Calculated properties

Formula  Case  Method  Remark  Result
a-Si₃N₄ slab terminated by NH₂ (4.3 nm⁻²) and NH (4.3 nm⁻²)  reaction PH2(tBu) → C4H10P* + H* (by P-H scission, with the H going to the surface's N, opening one of the surface's Si-N bonds; PH2(tBu) = (tert-butyl)phosphine), surface cell area 1.16 nm², p = 10 Pa  transition-state theory on ωB97M-V//r2SCAN+rVV10  r2SCAN+rVV10 missed its lab check on sticking probabilities; its edge-sharing tetrahedra may be unusually reactive; one patch of a glass that a learned potential made; the slab has a lower form  activation energy for reaction out of the adsorbed state from the Arrhenius equation at 250 °C 1.95 eV; log10 of the first-order rate constant for reaction of the adsorbed species, in s⁻¹, at 250 °C -7.4; log k_b (base 10, backward reaction, s⁻¹) at 250 °C 3.5; log10 of the one-way (forward) rate per site in s⁻¹ at 250 °C, with no reverse reaction -14.8
OH-terminated amorphous SiO₂ (4.1 OH nm⁻²)  reaction O-H* + SiH(NMe2)3 → O-SiH(NMe2)2* + HNMe2 (SiH(NMe2)3 = tris(dimethylamino)silane) at a full inhibitor layer of (dimethylamino)trimethylsilane (bound by SiMe3(NMe2) + H* → SiC3H9* + C2H7N; 2.8 per nm²), less one molecule per cell,, surface cell area 1.45 nm², p = 10 Pa  transition-state theory on HSE06-D3(BJ)//r2SCAN+rVV10  not checked against measurements; a higher saddle may lie on the way; an unconfirmed saddle; one patch of a glass that a learned potential made; the slab has a lower form; with estimated vibrations  activation energy for reaction out of the adsorbed state from the Arrhenius equation at 250 °C 1.04 eV; log10 of the first-order rate constant for reaction of the adsorbed species, in s⁻¹, at 250 °C 1.2; log10 of the reactive sticking probability at 250 °C -10.9